Simulation summary

According to hybrid DFT (HSE06), C on O's site next to N on O's site in monoclinic HfO2 (space group P21/c) (charge 0, spin 1/2, on the O site with 4 Hf at a mean 2.20 Å and the O site with 3 Hf at a mean 2.08 Å, about C1 symmetry, nucleus: O with 3 Hf at 2.02 to 2.14 Å, 3.1 Å from the atom with the most spin) (remark: this charge is never the stable one) has a ¹⁷O A-tensor eigenvalue of smallest magnitude of -2.21 MHz, an oxygen-17 hyperfine interaction tensor eigenvalue with the middle absolute value of -2.43 MHz, an oxygen-17 hyperfine interaction tensor eigenvalue farthest from zero of -7.64 MHz and an A_iso^core(¹⁷O) of 1.30 MHz.

According to hybrid DFT (HSE06), Sn on Si's site next to interstitial F in α-quartz SiO2 (space group P3221) (charge 0, spin 1/2, about C1 symmetry, nucleus: O with 1 Si at 1.68 Å and 1 Sn at 2.07 Å, with the most spin) (remark: HSE06, which gave the structure, may spread the hole too far) has a ¹⁷O A-tensor eigenvalue of smallest magnitude of 65.0 MHz, an oxygen-17 hyperfine interaction tensor eigenvalue with the middle absolute value of 66.4 MHz, an oxygen-17 hyperfine interaction tensor eigenvalue farthest from zero of -278 MHz and an A_iso^core(¹⁷O) of 97.1 MHz.

According to hybrid DFT (HSE06), a vacancy on the aluminum sublattice (V(Al)) in sapphire (Al2O3) (charge +1, spin 1, about C1 symmetry, nucleus: O with 3 Al at 1.87 to 1.93 Å, with the most spin, mean of 2 alike) (remark: the state is in doubt) has a ¹⁷O A-tensor eigenvalue of smallest magnitude of 35.7 MHz, an oxygen-17 hyperfine interaction tensor eigenvalue with the middle absolute value of 35.9 MHz, an oxygen-17 hyperfine interaction tensor eigenvalue farthest from zero of -148 MHz and an A_iso^core(¹⁷O) of 51.3 MHz.